Formula & System & Functional & Remark & E$_{surf}$ (mean of both faces, relative to the crystal and free HF at 0 K) [J/m²] & Energy with respect to the bulk monoclinic (P21/c) phase and isolated HF at 0 K [meV per cation] & Total-energy change on adsorption per HF added to the pristine slab (negative if stabilizing) [eV] \\
\hline
freestanding HfO$_{2}$ membrane with ($\bar{1}$01) faces and 8 cation layers, derived from the monoclinic P21/c polymorph & with 1 adsorbed HF per face in a 35 Å² surface unit cell & LDA on r2SCAN+rVV10 geometries & not checked against measurements & 0.51 & 138.4 & -2.603 \\